Relaxed structures from a DFT study of interstitial Zn at the Sb core of the 90° Shockley partial in GaSb (F-43m)

They can include metastable forms and reference structures, such as a clean host or a free molecule. Learned potentials proposed many of the starting structures, and made any amorphous part.

The defect in the dipole's cell (Ga288Sb288Zn), relaxed in r2SCAN:
577
Lattice="21.2393 -21.3152 0.0118 23.7565 21.3152 -0.032 0 0 17.3492" pbc="T T T"
Sb 22.125 -18.209 0.011
Ga 24.6 -17.31 0.012
Sb 24.492 -14.654 0.009
Sb 16.977 -14.639 0.008
Ga 19.488 -13.752 0.013
Ga 26.958 -13.72 0.004
Sb 11.876 -11.11 0.016
Sb 19.443 -11.092 0.011
Sb 26.921 -11.079 0.003
Ga 21.953 -10.211 0.009
Sb 21.976 -7.553 0.013
Sb 29.425 -7.566 -0.001
Ga 16.979 -6.653 0.002
Ga 24.48 -6.662 0.01
Ga 31.919 -6.709 0.017
Ga 9.304 -6.625 0.015
Sb 31.956 -4.06 0.026
Sb 9.214 -3.96 0.018
Sb 17.097 -3.991 -0.002
Sb 24.583 -4.003 0.017
Ga 4.156 -3.105 0.015
Ga 19.647 -3.115 0.006
Ga 27.085 -3.102 0.014
Sb 19.994 -0.467 0.007
Sb 27.361 -0.444 0.019
Ga 1.256 0.451 0.039
Ga 22.503 0.454 -0.004
Ga 29.861 0.488 0.026
Sb 22.843 3.1 0.003
Sb 30.417 3.091 -0.009
Sb 38.359 3.06 0.004
Sb 15.514 3.231 0.001
Ga 33.049 3.87 0.043
Ga 17.992 4.05 0.003
Ga 25.365 4.008 0.007
Ga 40.856 4.019 -0.015
Sb 33.085 6.576 0.006
Sb 18.065 6.682 0.002
Sb 25.493 6.665 0
Ga 28.014 7.549 0.005
Ga 35.617 7.506 -0.013
Ga 20.548 7.562 -0.003
Sb 20.575 10.208 -0.005
Sb 28.059 10.211 -0.004
Ga 15.611 11.045 0.013
Ga 23.061 11.105 -0.011
Ga 30.579 11.092 0.005
Sb 15.59 13.682 0.045
Sb 23.028 13.76 -0.017
Sb 30.557 13.762 -0.01
Ga 18.063 14.57 -0.023
Ga 25.519 14.654 -0.016
Sb 25.417 17.311 -0.024
Ga 20.424 18.176 -0.02
Ga 34.462 -3.276 0.129
Sb 3.791 -0.449 0.1
Ga 8.602 0.429 0.078
Ga 14.942 0.672 0.345
Sb 34.976 -0.696 0.627
Ga 12.655 0.661 1.342
Sb 37.617 -0.656 1.923
Sb 13.226 -3.865 2.004
Sb 11.875 3.153 2.025
Sb 30.628 -11.101 2.146
Ga 13.172 -6.554 2.094
Ga 38.01 -3.267 2.147
Ga 15.853 -3.05 2.147
Sb 31.05 -0.495 2.142
Ga 7.033 4.053 2.123
Ga 14.285 4.146 2.134
Ga 9.418 7.588 2.098
Sb 21.669 17.28 2.144
Ga 24.136 18.19 2.145
Sb 18.397 -18.193 2.175
Ga 20.886 -17.293 2.181
Sb 20.757 -14.642 2.177
Sb 28.191 -14.624 2.155
Ga 15.656 -13.8 2.177
Ga 23.25 -13.757 2.175
Sb 15.649 -11.112 2.17
Sb 23.202 -11.103 2.173
Ga 33.128 -10.291 2.159
Ga 10.62 -10.169 2.188
Ga 18.173 -10.214 2.182
Ga 25.691 -10.206 2.175
Sb 33.115 -7.665 2.165
Sb 25.712 -7.554 2.174
Sb 10.634 -7.471 2.177
Sb 18.205 -7.541 2.19
Ga 20.732 -6.665 2.184
Ga 28.205 -6.676 2.166
Sb 5.462 -3.971 2.192
Sb 20.847 -4.003 2.195
Sb 28.288 -4.02 2.171
Ga 30.78 -3.155 2.193
Ga 23.369 -3.101 2.186
Ga 7.968 -3.023 2.23
Sb 16.403 -0.435 2.248
Sb 23.645 -0.446 2.199
Ga 18.894 0.44 2.209
Ga 26.161 0.473 2.179
Ga 42.563 0.478 2.156
Sb 4.598 3.098 2.17
Sb 19.142 3.094 2.174
Sb 26.607 3.11 2.174
Ga 36.935 3.858 2.157
Ga 21.636 3.997 2.176
Ga 29.179 3.986 2.185
Sb 36.88 6.565 2.151
Sb 21.759 6.653 2.167
Sb 29.28 6.653 2.173
Sb 14.35 6.756 2.167
Ga 31.833 7.495 2.191
Ga 16.846 7.555 2.17
Ga 24.255 7.561 2.168
Sb 16.856 10.187 2.176
Sb 24.303 10.219 2.162
Sb 31.866 10.192 2.169
Ga 19.332 11.082 2.165
Ga 26.807 11.115 2.163
Sb 19.298 13.728 2.16
Sb 26.79 13.777 2.157
Ga 21.772 14.629 2.154
Ga 29.298 14.68 2.162
Sb 23.812 20.85 2.166
Ga 35.591 -6.822 2.252
Sb 35.564 -4.19 2.324
Ga 5.095 0.456 2.253
Sb 34.281 3.003 2.265
Sb 7.684 -0.36 2.417
Ga 33.516 0.444 2.533
Sb 12.664 -0.383 3.872
Ga 12.078 -2.978 4.227
Sb 41.26 -0.468 4.238
Ga 38.695 0.453 4.18
Ga 10.672 4.105 4.224
Sb 22.134 -18.205 4.349
Sb 16.973 -14.653 4.339
Sb 24.484 -14.658 4.344
Ga 19.486 -13.763 4.343
Ga 26.962 -13.769 4.339
Sb 19.448 -11.103 4.343
Sb 26.908 -11.124 4.338
Ga 29.389 -10.255 4.322
Ga 14.392 -10.164 4.329
Ga 21.957 -10.219 4.342
Sb 21.987 -7.56 4.344
Sb 29.379 -7.623 4.333
Sb 14.408 -7.47 4.303
Ga 31.878 -6.851 4.331
Ga 24.489 -6.66 4.342
Sb 31.873 -4.234 4.329
Sb 39.223 -4.076 4.34
Sb 24.601 -4.004 4.342
Ga 27.103 -3.105 4.338
Sb 27.369 -0.451 4.331
Ga 29.87 0.435 4.29
Ga 1.27 0.46 4.337
Sb 15.43 3.098 4.279
Sb 22.852 3.104 4.346
Sb 38.327 3.091 4.306
Sb 8.206 3.225 4.326
Ga 17.918 3.975 4.335
Ga 25.375 4.015 4.34
Ga 40.849 4.004 4.301
Sb 18.035 6.627 4.335
Sb 10.656 6.733 4.252
Sb 25.505 6.677 4.335
Ga 20.521 7.528 4.334
Ga 35.624 7.505 4.329
Ga 13.128 7.596 4.336
Ga 28.027 7.571 4.335
Sb 13.12 10.218 4.339
Sb 20.561 10.179 4.328
Sb 28.084 10.241 4.329
Ga 23.046 11.089 4.331
Ga 30.609 11.142 4.328
Sb 23.017 13.744 4.324
Sb 30.622 13.83 4.323
Ga 18.059 14.592 4.334
Ga 25.506 14.638 4.323
Sb 25.397 17.293 4.316
Ga 20.419 18.194 4.3
Ga 24.609 -17.306 4.351
Sb 11.88 -11.11 4.35
Ga 16.953 -6.613 4.357
Ga 9.389 -6.503 4.355
Sb 17.037 -3.941 4.37
Sb 9.415 -3.793 4.359
Ga 4.125 -3.12 4.35
Ga 19.608 -3.091 4.361
Sb 3.773 -0.461 4.357
Sb 19.952 -0.443 4.446
Ga 15.146 0.426 4.396
Ga 22.487 0.457 4.401
Sb 30.421 3.059 4.364
Ga 33.044 3.895 4.44
Sb 33.086 6.59 4.391
Ga 15.622 11.023 4.353
Sb 15.61 13.649 4.38
Ga 34.29 -3.299 4.488
Ga 8.795 0.659 4.691
Sb 33.794 -0.703 4.983
Ga 11.075 0.649 5.698
Sb 31.178 -0.663 6.301
Sb 37.695 -0.505 6.392
Ga 42.504 0.454 6.424
Sb 11.818 3.139 6.373
Ga 9.429 7.573 6.442
Sb 18.366 -18.208 6.507
Ga 20.863 -17.31 6.515
Sb 20.742 -14.654 6.516
Sb 28.19 -14.615 6.523
Ga 23.239 -13.77 6.516
Ga 15.707 -13.745 6.507
Sb 15.676 -11.075 6.493
Sb 23.192 -11.113 6.515
Sb 30.632 -11.105 6.488
Ga 33.119 -10.253 6.519
Ga 10.622 -10.171 6.518
Ga 18.198 -10.199 6.509
Ga 25.681 -10.221 6.505
Sb 25.698 -7.571 6.511
Sb 33.11 -7.628 6.526
Sb 10.633 -7.476 6.521
Sb 18.23 -7.538 6.506
Ga 35.601 -6.815 6.549
Ga 20.755 -6.661 6.512
Ga 28.191 -6.707 6.505
Ga 13.168 -6.558 6.493
Sb 28.254 -4.063 6.51
Sb 5.436 -4.008 6.508
Sb 20.875 -4.004 6.51
Sb 13.213 -3.867 6.484
Ga 30.745 -3.263 6.482
Ga 37.966 -3.171 6.483
Ga 7.929 -3.054 6.507
Ga 23.401 -3.101 6.514
Sb 23.742 -0.453 6.532
Ga 26.253 0.475 6.52
Sb 4.599 3.113 6.511
Sb 19.114 3.088 6.513
Sb 26.607 3.12 6.511
Ga 14.301 4.004 6.466
Ga 21.623 3.989 6.508
Ga 29.158 4.005 6.501
Ga 37.039 3.987 6.509
Ga 7.044 4.066 6.522
Sb 21.75 6.649 6.506
Sb 14.326 6.653 6.487
Sb 29.274 6.669 6.506
Sb 36.953 6.655 6.492
Ga 16.817 7.509 6.502
Ga 24.251 7.55 6.503
Ga 31.81 7.549 6.524
Sb 16.849 10.147 6.512
Sb 24.298 10.208 6.499
Sb 31.856 10.227 6.506
Ga 19.326 11.054 6.496
Ga 26.803 11.098 6.498
Sb 19.305 13.7 6.487
Sb 26.778 13.758 6.491
Ga 21.768 14.64 6.487
Ga 29.284 14.649 6.487
Sb 21.666 17.298 6.475
Ga 24.137 18.204 6.481
Sb 23.813 20.866 6.465
Sb 35.572 -4.186 6.59
Ga 15.803 -3.009 6.561
Sb 7.345 -0.438 6.615
Ga 18.647 0.449 6.599
Ga 4.87 0.453 6.559
Sb 34.518 3.06 6.594
Sb 16.051 -0.349 6.748
Ga 35.257 0.485 6.818
Sb 11.074 -0.415 8.206
Ga 38.9 0.425 8.536
Sb 14.444 -7.519 8.639
Sb 39.219 -4.101 8.627
Ga 11.712 -3.008 8.554
Sb 27.549 -0.455 8.621
Sb 41.39 -0.47 8.625
Ga 30.141 0.452 8.6
Sb 30.468 3.097 8.638
Ga 10.685 4.086 8.561
Sb 10.646 6.713 8.61
Ga 18.06 14.573 8.644
Ga 20.414 18.181 8.643
Sb 22.124 -18.209 8.686
Ga 24.599 -17.31 8.687
Sb 24.491 -14.654 8.684
Sb 16.976 -14.642 8.681
Ga 19.486 -13.752 8.687
Ga 26.957 -13.719 8.679
Sb 11.882 -11.099 8.69
Sb 19.447 -11.09 8.685
Sb 26.921 -11.078 8.677
Ga 14.406 -10.196 8.666
Ga 21.957 -10.208 8.684
Ga 29.412 -10.209 8.656
Sb 29.427 -7.564 8.673
Sb 21.987 -7.548 8.687
Ga 24.495 -6.656 8.684
Ga 31.92 -6.707 8.691
Ga 9.305 -6.625 8.691
Ga 16.982 -6.649 8.677
Sb 31.966 -4.059 8.685
Sb 9.215 -3.96 8.694
Sb 17.101 -3.988 8.673
Sb 24.612 -3.995 8.686
Ga 4.155 -3.105 8.689
Ga 19.65 -3.111 8.681
Ga 27.124 -3.096 8.68
Sb 19.999 -0.463 8.683
Ga 1.247 0.449 8.705
Ga 22.511 0.455 8.67
Sb 8.269 3.106 8.661
Sb 22.845 3.102 8.678
Sb 38.352 3.055 8.659
Sb 15.511 3.232 8.678
Ga 33.067 3.926 8.7
Ga 25.369 4.01 8.677
Ga 40.848 4.013 8.656
Ga 17.988 4.054 8.68
Sb 33.095 6.613 8.674
Sb 18.062 6.685 8.679
Sb 25.494 6.667 8.675
Ga 28.016 7.547 8.677
Ga 35.629 7.522 8.659
Ga 13.128 7.56 8.652
Ga 20.544 7.566 8.674
Sb 13.12 10.189 8.663
Sb 20.573 10.211 8.673
Sb 28.061 10.21 8.672
Ga 15.617 11.016 8.676
Ga 23.059 11.109 8.665
Ga 30.578 11.094 8.681
Sb 15.603 13.643 8.691
Sb 23.026 13.763 8.658
Sb 30.557 13.764 8.668
Ga 25.517 14.656 8.66
Sb 25.415 17.312 8.651
Ga 34.471 -3.281 8.799
Sb 3.786 -0.449 8.771
Ga 8.604 0.428 8.755
Ga 14.937 0.675 9.024
Sb 34.98 -0.691 9.196
Ga 12.652 0.663 10.021
Sb 37.621 -0.66 10.579
Sb 13.226 -3.865 10.679
Sb 11.874 3.154 10.702
Sb 18.392 -18.195 10.846
Sb 28.19 -14.623 10.83
Ga 15.658 -13.799 10.85
Ga 23.25 -13.755 10.85
Sb 15.652 -11.111 10.844
Sb 23.206 -11.1 10.849
Sb 30.624 -11.098 10.823
Ga 33.117 -10.275 10.842
Ga 28.217 -6.666 10.843
Ga 13.173 -6.554 10.769
Sb 28.312 -4.009 10.848
Ga 38.006 -3.277 10.81
Ga 23.386 -3.098 10.85
Ga 15.854 -3.05 10.82
Sb 23.711 -0.447 10.837
Ga 26.26 0.459 10.785
Ga 42.541 0.472 10.802
Sb 4.598 3.098 10.845
Sb 19.142 3.098 10.85
Sb 26.626 3.105 10.833
Ga 36.936 3.853 10.819
Ga 21.636 4 10.848
Ga 29.198 3.966 10.838
Ga 7.032 4.054 10.798
Ga 14.283 4.147 10.811
Sb 29.291 6.64 10.837
Sb 36.886 6.563 10.82
Sb 21.758 6.655 10.842
Sb 14.35 6.757 10.844
Ga 9.416 7.59 10.774
Ga 16.845 7.558 10.849
Ga 24.255 7.562 10.842
Sb 24.302 10.22 10.837
Sb 31.867 10.195 10.847
Ga 19.329 11.088 10.84
Ga 26.807 11.115 10.837
Sb 19.293 13.734 10.832
Sb 26.788 13.777 10.832
Ga 21.767 14.634 10.827
Ga 29.297 14.679 10.839
Sb 21.66 17.286 10.812
Ga 24.128 18.193 10.816
Sb 23.796 20.852 10.826
Ga 20.881 -17.294 10.854
Sb 20.757 -14.642 10.851
Ga 10.623 -10.169 10.864
Ga 18.176 -10.212 10.855
Ga 25.696 -10.201 10.85
Sb 33.105 -7.647 10.853
Sb 10.635 -7.471 10.853
Sb 18.21 -7.539 10.863
Sb 25.722 -7.549 10.851
Ga 35.606 -6.886 10.891
Ga 20.739 -6.662 10.856
Sb 35.594 -4.277 10.941
Sb 5.46 -3.971 10.868
Sb 20.86 -3.999 10.864
Ga 30.811 -3.147 10.859
Ga 7.966 -3.023 10.906
Sb 31.12 -0.492 10.859
Sb 16.403 -0.435 10.921
Ga 18.892 0.443 10.881
Ga 5.092 0.456 10.925
Sb 34.283 3.017 10.898
Ga 31.838 7.498 10.866
Sb 16.855 10.189 10.856
Sb 7.681 -0.36 11.091
Ga 33.577 0.446 11.114
Sb 12.664 -0.384 12.548
Ga 38.741 0.439 12.826
Ga 12.078 -2.979 12.902
Sb 41.299 -0.462 12.927
Ga 10.671 4.108 12.9
Sb 10.656 6.737 12.927
Sb 22.134 -18.202 13.022
Ga 24.61 -17.3 13.025
Sb 16.972 -14.657 13.013
Sb 24.49 -14.65 13.019
Ga 19.484 -13.765 13.017
Ga 26.969 -13.754 13.013
Sb 11.881 -11.116 13.025
Sb 19.448 -11.104 13.017
Sb 26.923 -11.105 13.014
Ga 14.393 -10.166 13.002
Ga 21.957 -10.219 13.016
Ga 29.406 -10.219 12.997
Sb 21.988 -7.56 13.017
Sb 29.413 -7.579 13.013
Sb 14.409 -7.472 12.977
Ga 24.49 -6.659 13.015
Ga 31.907 -6.741 13.02
Ga 16.955 -6.613 13.029
Ga 9.388 -6.505 13.031
Sb 31.932 -4.102 13.035
Sb 39.223 -4.063 13.014
Sb 24.604 -4.003 13.013
Sb 17.04 -3.941 13.041
Sb 9.414 -3.794 13.034
Ga 4.119 -3.119 13.023
Ga 19.613 -3.091 13.028
Ga 27.109 -3.106 13.013
Sb 35.063 -0.7 12.989
Sb 3.766 -0.459 13.026
Sb 27.369 -0.45 12.992
Ga 1.26 0.461 13.001
Ga 22.515 0.452 13.04
Ga 29.866 0.455 12.977
Sb 15.432 3.097 12.953
Sb 22.858 3.102 13.012
Sb 30.42 3.07 13.043
Sb 38.321 3.077 12.973
Sb 8.206 3.226 13.001
Ga 17.918 3.979 13.011
Ga 25.383 4.006 13.003
Ga 40.841 3.998 12.974
Sb 18.034 6.633 13.014
Sb 25.509 6.67 13.003
Ga 20.52 7.53 13.008
Ga 35.629 7.496 13.001
Ga 13.128 7.602 13.011
Ga 28.032 7.561 13
Sb 13.12 10.226 13.014
Sb 20.559 10.183 13.003
Sb 28.085 10.233 12.999
Ga 15.623 11.032 13.035
Ga 23.044 11.091 13.005
Ga 30.61 11.138 13.006
Sb 23.013 13.747 12.997
Sb 30.622 13.827 12.999
Ga 18.057 14.603 13.008
Ga 25.503 14.64 12.996
Sb 25.391 17.295 12.988
Ga 20.423 18.198 12.977
Ga 34.409 -3.273 13.083
Sb 19.971 -0.444 13.102
Ga 15.147 0.425 13.069
Ga 33.044 3.881 13.08
Sb 33.091 6.581 13.065
Sb 15.608 13.658 13.059
Ga 8.793 0.66 13.365
Ga 11.073 0.65 14.372
Zn 33.246 -0.458 14.804
Sb 11.818 3.139 15.047
Sb 37.851 -0.485 15.134
Ga 42.532 0.458 15.109
Ga 14.303 4.003 15.139
Ga 9.431 7.58 15.115
Sb 23.831 20.868 15.147
Sb 18.365 -18.207 15.183
Ga 20.862 -17.31 15.19
Sb 20.742 -14.655 15.191
Sb 28.192 -14.61 15.197
Ga 15.704 -13.754 15.181
Ga 23.238 -13.772 15.19
Sb 15.671 -11.082 15.167
Sb 23.188 -11.118 15.189
Sb 30.635 -11.096 15.161
Ga 10.621 -10.177 15.193
Ga 18.194 -10.204 15.183
Ga 25.677 -10.227 15.18
Ga 33.12 -10.237 15.189
Sb 25.685 -7.581 15.188
Sb 33.115 -7.607 15.197
Sb 10.633 -7.48 15.195
Sb 18.226 -7.542 15.18
Ga 35.606 -6.792 15.234
Ga 20.75 -6.664 15.184
Ga 28.174 -6.723 15.183
Ga 13.168 -6.56 15.167
Sb 28.218 -4.086 15.197
Sb 5.433 -4.007 15.181
Sb 20.869 -4.007 15.181
Sb 13.214 -3.868 15.157
Ga 30.694 -3.261 15.199
Ga 37.987 -3.172 15.179
Ga 7.927 -3.053 15.181
Ga 23.393 -3.106 15.183
Ga 15.806 -3.011 15.233
Sb 30.806 -0.633 15.198
Sb 23.72 -0.457 15.194
Ga 4.865 0.453 15.23
Ga 26.22 0.479 15.178
Sb 4.599 3.114 15.184
Sb 19.118 3.085 15.184
Sb 26.6 3.119 15.185
Ga 21.628 3.984 15.177
Ga 29.148 4.009 15.185
Ga 37.046 3.968 15.183
Ga 7.044 4.069 15.196
Sb 21.753 6.645 15.176
Sb 36.947 6.641 15.171
Sb 14.329 6.653 15.158
Sb 29.271 6.67 15.181
Ga 16.816 7.52 15.182
Ga 24.255 7.544 15.173
Ga 31.812 7.532 15.203
Sb 16.845 10.161 15.199
Sb 24.299 10.204 15.17
Sb 31.858 10.215 15.182
Ga 19.326 11.058 15.171
Ga 26.804 11.094 15.169
Sb 19.301 13.704 15.162
Sb 26.777 13.756 15.162
Ga 21.767 14.639 15.164
Ga 29.282 14.649 15.161
Sb 21.665 17.297 15.152
Ga 24.137 18.204 15.157
Sb 35.582 -4.158 15.262
Sb 7.341 -0.437 15.287
Ga 18.661 0.446 15.262
Sb 34.507 3.042 15.259
Sb 16.061 -0.351 15.417
Ga 35.442 0.523 15.588
Sb 11.072 -0.415 16.878
Ga 11.712 -3.008 17.227
Ga 10.687 4.088 17.234
Ga 14.401 -10.203 17.341
Ga 29.413 -10.21 17.332
Sb 14.441 -7.524 17.314
Sb 39.227 -4.105 17.321
Sb 41.449 -0.472 17.324
Ga 38.983 0.449 17.307
Sb 8.27 3.107 17.334
Sb 10.648 6.715 17.282
Ga 13.132 7.56 17.321
Sb 13.125 10.189 17.326
